Q: What does GAM give for a (112̄0)-oriented surface of ordered Mg₀.₂₅Zn₀.₇₅Te in P3m1, #156 (6.5-Å-thick slab)?
A: The E_vac − E_VBM is 5.44 eV.

Task: estimate the r2SCAN meta-GGA result for an isolated sheet of S₄Sb₆Te₅ in C2/m, #12 (thickness of 2 layers).
Answer: E_vac − E_VBM 5.33 eV

Task: estimate the r2SCAN meta-GGA result for an isolated sheet of GeInSbTe₄ in R3m, #160 (thickness of 2 layers) (remark: doubtful).
Answer: E_vac − E_VBM 5.47 eV

Q: What does DFT (PBEsol) give for a neutral tin monovacancy (next to 5 S and 1 Se) in a sheet of PtS₅SeSn₂ (supercell size: 27 atoms) (remark: doubtful)?
A: The E_vac − E_VBM is 6.10 eV.

Task: estimate the r2SCAN meta-GGA result for an isolated sheet of Ca₂I₆Pb in P3̄1m, #162 (thickness of 2 layers).
Answer: E_vac − E_VBM 6.72 eV

Task: estimate the HISS result for a (112̄0)-oriented surface of Cl₆CrNaTl₂ in P3̄m1, #164 (13.8-Å-thick slab).
Answer: E_vac − E_VBM 8.25 eV

Task: estimate the DFT (PBEsol) result for a (101̄0)-oriented surface of Cd₂MgS₆Zn₃ in P31m, #157 (5.9-Å-thick slab).
Answer: E_vac − E_VBM 6.21 eV

Q: What does DFT-LDA give for an isolated sheet of Ca₂I₆Mn in P3̄1m, #162 (1-layer slab)?
A: The E_vac − E_VBM is 6.03 eV.

Task: estimate the N12 result for a (110)-oriented surface of HfRb₄Te₄ in I4̄2m, #121 (5.2-Å-thick slab).
Answer: E_vac − E_VBM 3.54 eV

Task: estimate the DFT (PBEsol) result for an isolated sheet of Cl₂N₂S₃ (remark: doubtful).
Answer: E_vac − E_VBM 6.13 eV

Q: What does DFT (PBEsol) give for a (100)-oriented surface of AgF₂Na in C2/m, #12 (10.9-Å-thick slab)?
A: The E_vac − E_VBM is 5.82 eV.

Q: What does vdW-DF2 give for a (110) thin film of CaIrY (slab thickness of about 7 Å)?
A: The E_vac − E_VBM is 2.68 eV.

In experiments on OZn (P63mc), the ionisation energy is 7.47 eV (valence band maximum relative to vacuum).
Task: estimate the r2SCAN+D3(BJ) result for a (001)-oriented surface of OZn in Pnma, #62 (10.4-Å-thick slab).
Answer: E_vac − E_VBM 5.45 eV

Task: estimate the DFT-LDA result for an isolated sheet of Mo₂S₆Ti in Cm, #8 (1-layer slab).
Answer: E_vac − E_VBM 6.40 eV

Task: estimate the HSE06 hybrid DFT result for a (100)-oriented surface of FH₃K₄ in I4/mmm, #139 (13.7-Å-thick slab).
Answer: E_vac − E_VBM 4.45 eV

Q: What does HSE06@PBE give for a (100)-oriented surface of ferruccite (BF₄Na) (6.8-Å-thick slab)?
A: The E_vac − E_VBM is 11.24 eV.

Task: estimate the DFT (PBEsol) result for a (101)-oriented surface of Br₄Cl₂SeTl₂ in I4/m, #87 (17.4-Å-thick slab).
Answer: E_vac − E_VBM 6.58 eV

Task: estimate the DFT (PBEsol) result for a (110)-oriented surface of OSr₂Te in Cmcm, #63 (8.1-Å-thick slab).
Answer: E_vac − E_VBM 4.17 eV

Task: estimate the HSE06+D3 result for an isolated sheet of ordered GaSe₀.₂₅S₀.₇₅ in C2/m, #12 (thickness of 2 layers).
Answer: E_vac − E_VBM 6.34 eV

Q: What does BEEF-vdW give for the (010) surface of B4P2AsSb in Cm (8.4 Å film)?
A: The E_vac − E_VBM is 5.54 eV.

Task: estimate the HSEsol result for a (112̄0) thin film of BeP₂Rb₄ (approximately 9 Å thick, indexed in the ordered unit cell, with Mg on the outermost Be sites).
Answer: E_vac − E_VBM 2.98 eV

Q: What does MGGAC give for the (010) surface of Al2Te3 in Cc (12.7 Å film)?
A: The E_vac − E_VBM is 5.68 eV.

Task: estimate the HISS+SOC result for an isolated sheet of IrPS₃Se in C2/m, #12 (thickness of 2 layers).
Answer: E_vac − E_VBM 6.79 eV

In experiments on In2O3 (Ia-3), the ionisation energy is 8.15 eV.
Q: What does DFT-LDA give for a (010)-oriented surface of Rh2O3(II)-type In₂O₃ (11.1-Å-thick slab)?
A: The E_vac − E_VBM is 6.78 eV.

Q: What does DFT (PBEsol) give for an isolated sheet of STeW?
A: The E_vac − E_VBM is 5.00 eV.

Q: What does vdW-DF2 give for a (100)-oriented surface of ordered In₀.₈Ga₀.₂P₀.₈As₀.₂ in I4̄m2, #119 (8.2-Å-thick slab)?
A: The E_vac − E_VBM is 5.35 eV.

Task: estimate the TM result for a (112̄0)-oriented surface of AuCsF₆ in R3̄m, #166 (4.0-Å-thick slab).
Answer: E_vac − E_VBM 8.52 eV

Q: What does HSE06 hybrid DFT give for the (10-10) surface of CaCuBi in P63mc (11.9 Å film)?
A: The E_vac − E_VBM is 4.06 eV.

Task: estimate the v2-sregTM result for the (001) surface of scheelite-type BaMoO4 in I41/a (6.3 Å film).
Answer: E_vac − E_VBM 6.88 eV

Task: estimate the HSE06 hybrid DFT result for the (010) surface of PbCd2SeTe2 in Cm (4.5 Å film).
Answer: E_vac − E_VBM 5.73 eV

Task: estimate the HISS result for an isolated sheet of PtSe₈SnTi₂ in C2/m, #12 (thickness of 2 layers).
Answer: E_vac − E_VBM 6.15 eV

Q: What does HSE06 hybrid DFT give for a (001) thin film of AlBiO₃ (approximately 10 Å thick, indexed in the ordered unit cell, with Y on the outermost Bi sites)?
A: The E_vac − E_VBM is 6.50 eV.